Simulation summary

When a Zn atom (bonded to 4 O; 2.82 Å from the defect) at interstitial H (charge -1; as a hydroxyl; nearest metals Zn at 2.3 Å, Zn at 2.3 Å, Zn at 2.5 Å, Zn at 2.6 Å and Zn at 2.8 Å) in a-In–Ga–Zn–O with cation ratio In:Ga:Zn = 2:1:3 is calculated with LAK on r²SCAN geometries (remark: such values missed their lab check; a learned potential made the glass; metals trap two of the electrons, and in HSE06 such forms are almost never as stable as charge +1; includes a lasting rearrangement of the glass), the ⁶⁷Zn NQCC (C_Q) is 23.9 MHz.
We ran DFT-r2SCAN on a Zn atom (bonded to 4 O; 3.58 Å from the defect) at an O vacancy holding one H (charge +1; as H on metal; the missing O was bonded to 2 In and 2 Ga; nearest metals Ga at 1.9 Å, In at 2.3 Å, Ga at 2.5 Å, In at 2.8 Å and Ga at 3.6 Å) in amorphous In-Ga-Zn oxide (In:Ga:Zn = 2:3:1) (remark: such values missed their lab check; a learned potential made the glass) and found that its ⁶⁷Zn NQCC (C_Q) is 31.4 MHz and its EFG asymmetry parameter η is 0.58.
We ran LAK on r²SCAN geometries on a Zn atom (bonded to 4 O at 1.93 to 2.11 Å) in a-GaZnO (Ga:Zn = 1:1) (defect-free, melt-quenched sample 7) (remark: such values missed their lab check; a learned potential made the glass) and found that its ⁶⁷Zn NQCC (C_Q) is 39.4 MHz.
We ran LAK on r²SCAN geometries on a Zn atom (bonded to 4 O; 2.63 Å from the defect) at interstitial H (charge +1; as a hydroxyl; nearest metals Ga at 2.4 Å, Zn at 2.6 Å, In at 3.0 Å, Ga at 3.1 Å and Zn at 3.3 Å) in a-In–Ga–Zn–O with cation ratio In:Ga:Zn = 1:3:2 (remark: such values missed their lab check; a learned potential made the glass) and found that its ⁶⁷Zn NQCC (C_Q) is 15.0 MHz.
When a Zn atom (with a share of the trapped electrons; neighbours O at 2.09, 2.10 and 2.12 Å; nearest metal Zn at 2.61 Å; 1.65 Å from the defect) at an O vacancy holding one H (charge -1; as H on metal; the missing O was bonded to 4 Zn; nearest metals Zn at 1.6 Å, Zn at 1.6 Å, Zn at 1.8 Å, Zn at 2.1 Å and Zn at 3.3 Å) in a-InZnO (In:Zn = 1:2) is calculated with HSE06 on r²SCAN geometries (remark: such values missed their lab check; a learned potential made the glass; it may ionize in a larger cell; metals trap two of the electrons, and in HSE06 such forms are almost never as stable as charge +1; the sign means little, as η is near 1), the ⁶⁷Zn NQCC (C_Q) is -10.8 MHz and the EFG asymmetry parameter η is 0.89.
When a Zn atom (bonded to 4 O; 3.95 Å from the defect) at an O vacancy with one H 3.9 Å away (charge -1; as H on metal; the missing O was bonded to 1 Ga and 3 Zn; the metals nearest to the vacant site are Zn at 1.5 Å, Zn at 1.6 Å, Zn at 1.8 Å, Zn at 2.0 Å and Zn at 3.3 Å) in a-GaZnO (Ga:Zn = 1:2) is calculated with DFT-r2SCAN (remark: such values missed their lab check; a learned potential made the glass; metals trap two of the electrons, and in HSE06 such forms are almost never as stable as charge +1), the ⁶⁷Zn NQCC (C_Q) is 23.1 MHz and the EFG asymmetry parameter η is 0.48.
We ran LAK on r²SCAN geometries on a Zn atom (bonded to 4 O at 1.88 to 2.06 Å) in amorphous In-Zn oxide (In:Zn = 2:1) (defect-free, quenched sample 8) (remark: such values missed their lab check; a learned potential made the glass) and found that its ⁶⁷Zn NQCC (C_Q) is -23.1 MHz.
We ran r²SCAN with semicore states on a Zn atom (bonded to 4 O at 1.93 to 2.04 Å) in amorphous Ga-Zn oxide (Ga:Zn = 1:5) (defect-free, quenched sample 6) (remark: such values missed their lab check; a learned potential made the glass) and found that its ⁶⁷Zn NQCC (C_Q) is 20.9 MHz.
When a Zn atom (neighbours O at 1.96, 2.07 and 2.09 Å; H at 1.67 Å; nearest metal Zn at 2.84 Å; 1.67 Å from the defect) at an O vacancy holding one H (charge -1; as H on metal; the missing O was bonded to 3 In and 1 Zn; nearest metals In at 1.6 Å, In at 2.0 Å, Zn at 2.3 Å, In at 2.7 Å and In at 3.6 Å) in a-InZnO (In:Zn = 1:3) is calculated with HSE06 on r²SCAN geometries (remark: such values missed their lab check; a learned potential made the glass; it may ionize in a larger cell; metals trap two of the electrons, and in HSE06 such forms are almost never as stable as charge +1), the ⁶⁷Zn NQCC (C_Q) is -25.9 MHz and the EFG asymmetry parameter η is 0.33.
We ran LAK on r²SCAN geometries on a Zn atom (neighbours O at 1.98, 2.01, 2.10 and 2.38 Å; H at 1.78 Å; nearest metal Ga at 3.11 Å; 1.78 Å from the defect) at an O vacancy with one H 2.3 Å away (charge -1; as H on metal; the missing O was bonded to 1 In, 2 Ga and 1 Zn; the metals nearest to the vacant site are Ga at 1.6 Å, In at 1.7 Å, Ga at 2.5 Å, Zn at 2.6 Å and In at 3.7 Å) in a-In–Ga–Zn–O with cation ratio In:Ga:Zn = 1:2:1 (remark: such values missed their lab check; a learned potential made the glass; metals trap two of the electrons, and in HSE06 such forms are almost never as stable as charge +1) and found that its ⁶⁷Zn NQCC (C_Q) is -11.0 MHz and its EFG asymmetry parameter η is 0.68.
When a Zn atom (bonded to 4 O; to 5 O without the defect; 3.32 Å from the defect) at an O vacancy holding one H (charge +1; as H on metal; the missing O was bonded to 3 In and 1 Zn; nearest metals In at 2.2 Å, In at 2.3 Å, Zn at 2.7 Å, In at 2.7 Å and Zn at 3.6 Å) in amorphous In-Ga-Zn oxide (In:Ga:Zn = 10:1:1) is calculated with LAK on r²SCAN geometries (remark: such values missed their lab check; a learned potential made the glass; the sign means little, as η is near 1), the ⁶⁷Zn NQCC (C_Q) is 20.8 MHz.
We ran LAK on r²SCAN geometries on a Zn atom (bonded to 4 O at 1.92 to 2.09 Å) in amorphous In-Zn oxide (In:Zn = 1:5) (defect-free, quenched sample 5) (remark: such values missed their lab check; a learned potential made the glass) and found that its ⁶⁷Zn NQCC (C_Q) is 26.3 MHz.
We ran HSE06 on r²SCAN geometries on a Zn atom (bonded to 4 O; 2.88 Å from the defect) at an O vacancy holding one H (charge -1; as H on metal; the missing O was bonded to 3 In and 1 Zn; nearest metals In at 1.6 Å, In at 2.0 Å, Zn at 2.1 Å, In at 2.7 Å and In at 3.4 Å) in a-In–Ga–Zn–O with cation ratio In:Ga:Zn = 5:1:3 (remark: such values missed their lab check; a learned potential made the glass; it may ionize in a larger cell; metals trap two of the electrons, and in HSE06 such forms are almost never as stable as charge +1; the sign means little, as η is near 1) and found that its ⁶⁷Zn NQCC (C_Q) is -16.8 MHz.
When a Zn atom (bonded to 4 O; 2.16 Å from the defect) at an O vacancy (charge +2; the missing O was bonded to 1 In and 3 Zn; nearest metals In at 1.9 Å, Zn at 2.2 Å, Zn at 2.6 Å, Zn at 3.0 Å and Zn at 3.3 Å) in a-InZnO (In:Zn = 1:1) is calculated with LAK on r²SCAN geometries (remark: such values missed their lab check; a learned potential made the glass; includes a lasting rearrangement of the glass), the ⁶⁷Zn NQCC (C_Q) is -25.6 MHz.
When a Zn atom (bonded to 4 O; 2.93 Å from the defect) at an O vacancy holding two H (charge +2; as one H on metal and a hydroxyl; the missing O was bonded to 1 In, 1 Ga and 1 Zn; nearest metals Ga at 2.1 Å, Zn at 2.2 Å, In at 2.7 Å, Ga at 2.8 Å and Zn at 3.1 Å) in a-In–Ga–Zn–O with cation ratio In:Ga:Zn = 1:4:1 is calculated with LAK on r²SCAN geometries (remark: such values missed their lab check; a learned potential made the glass), the ⁶⁷Zn NQCC (C_Q) is 18.9 MHz.
We ran LAK on r²SCAN geometries on a Zn atom (neighbours O at 2.01, 2.06, 2.13 and 2.21 Å; H at 1.64 Å; nearest metal Ga at 2.86 Å; 1.64 Å from the defect) at an O vacancy with one H 2.9 Å away (charge -1; as H on metal; the missing O was bonded to 2 In, 1 Ga and 1 Zn; the metals nearest to the vacant site are Ga at 1.4 Å, In at 2.0 Å, In at 2.2 Å, Zn at 2.4 Å and Ga at 3.2 Å) in amorphous In-Ga-Zn oxide (In:Ga:Zn = 3:1:1) (remark: such values missed their lab check; a learned potential made the glass; the structure isn't a minimum in HSE06; it may ionize in a larger cell; metals trap two of the electrons, and in HSE06 such forms are almost never as stable as charge +1) and found that its ⁶⁷Zn NQCC (C_Q) is 28.0 MHz and its EFG asymmetry parameter η is 0.66.
When a Zn atom (bonded to 4 O at 1.94 to 2.05 Å) in amorphous In-Zn oxide (In:Zn = 5:1) (defect-free, quenched sample 6) is calculated with r²SCAN with semicore states (remark: such values missed their lab check; a learned potential made the glass), the ⁶⁷Zn NQCC (C_Q) is -21.8 MHz.
When a Zn atom (bonded to 5 O; 3.99 Å from the defect) at an O vacancy holding one H (charge -1; as H on metal; the missing O was bonded to 4 Zn; nearest metals Zn at 1.8 Å, Zn at 1.9 Å, Zn at 2.1 Å, Zn at 2.1 Å and Ga at 3.5 Å) in a-In–Ga–Zn–O with cation ratio In:Ga:Zn = 5:1:6 is calculated with HSE06 on r²SCAN geometries (remark: such values missed their lab check; a learned potential made the glass; it may ionize in a larger cell; metals trap two of the electrons, and in HSE06 such forms are almost never as stable as charge +1), the ⁶⁷Zn NQCC (C_Q) is 20.4 MHz.
We ran HSE06 on r²SCAN geometries on a Zn atom (bonded to 5 O; 2.22 Å from the defect) at an O vacancy with one H 4.3 Å away (charge +1; as H on metal; the missing O was bonded to 3 Ga and 1 Zn; the metals nearest to the vacant site are Ga at 2.1 Å, Zn at 2.2 Å, Ga at 2.4 Å, Ga at 2.5 Å and Ga at 3.1 Å) in amorphous InGaZnO4 of low density (5.53 g/cm³) (remark: such values missed their lab check; a learned potential made the glass; the structure isn't a minimum in HSE06) and found that its ⁶⁷Zn NQCC (C_Q) is 24.5 MHz.
We ran LAK on r²SCAN geometries on a Zn atom (bonded to 4 O; 2.71 Å from the defect) at interstitial H (charge +1; as a hydroxyl; nearest metals Zn at 2.4 Å, In at 2.5 Å, Zn at 2.5 Å, Ga at 2.6 Å and Zn at 2.7 Å) in a-In–Ga–Zn–O with cation ratio In:Ga:Zn = 3:2:1 (remark: such values missed their lab check; a learned potential made the glass) and found that its ⁶⁷Zn NQCC (C_Q) is 19.7 MHz.
When a Zn atom (bonded to 3 O and 1 H; to 4 O without the defect; 2.00 Å from the defect) at an O vacancy holding two H (charge +2; as one H on metal and a hydroxyl; the missing O was bonded to 2 In and 2 Zn; nearest metals In at 1.9 Å, Zn at 2.1 Å, Zn at 2.2 Å, Ga at 3.1 Å and In at 3.2 Å) in a-In–Ga–Zn–O with cation ratio In:Ga:Zn = 1:1:4 is calculated with LAK on r²SCAN geometries (remark: such values missed their lab check; a learned potential made the glass), the ⁶⁷Zn NQCC (C_Q) is 38.3 MHz.
When a Zn atom (bonded to 4 O; 2.66 Å from the defect) at interstitial H (charge -1; as a hydroxyl; nearest metals Zn at 2.2 Å, In at 2.4 Å, Zn at 2.4 Å, Zn at 2.7 Å and Zn at 3.0 Å) in a-In–Ga–Zn–O with cation ratio In:Ga:Zn = 1:1:2 is calculated with DFT-r2SCAN (remark: such values missed their lab check; a learned potential made the glass; it may ionize in a larger cell; metals trap two of the electrons, and in HSE06 such forms are almost never as stable as charge +1), the ⁶⁷Zn NQCC (C_Q) is 23.2 MHz and the EFG asymmetry parameter η is 0.50.
When a Zn atom (bonded to 4 O; 3.87 Å from the defect) at an O vacancy holding one H (charge -1; as H on metal; the missing O was bonded to 2 In and 2 Zn; nearest metals In at 1.7 Å, In at 2.1 Å, Zn at 2.3 Å, Zn at 2.3 Å and In at 3.2 Å) in a-In–Ga–Zn–O with cation ratio In:Ga:Zn = 4:2:3 is calculated with DFT-r2SCAN (remark: such values missed their lab check; a learned potential made the glass; metals trap two of the electrons, and in HSE06 such forms are almost never as stable as charge +1), the ⁶⁷Zn NQCC (C_Q) is 22.7 MHz and the EFG asymmetry parameter η is 0.60.
When a Zn atom (bonded to 4 O; 3.20 Å from the defect) at an O vacancy with one H 2.3 Å away (charge -1; as H on metal; the missing O was bonded to 1 Ga and 3 Zn; the metals nearest to the vacant site are Ga at 1.5 Å, Zn at 1.7 Å, Zn at 1.7 Å, Zn at 2.6 Å and In at 3.4 Å) in amorphous In-Ga-Zn oxide (In:Ga:Zn = 1:3:6) is calculated with DFT-r2SCAN (remark: such values missed their lab check; a learned potential made the glass; metals trap two of the electrons, and in HSE06 such forms are almost never as stable as charge +1), the ⁶⁷Zn NQCC (C_Q) is -17.2 MHz and the EFG asymmetry parameter η is 0.77.
We ran r²SCAN with semicore states on a Zn atom (bonded to 4 O at 1.94 to 2.10 Å) in a-GaZnO (Ga:Zn = 2:1) (defect-free, melt-quenched sample 5) (remark: such values missed their lab check; a learned potential made the glass) and found that its ⁶⁷Zn NQCC (C_Q) is 35.8 MHz.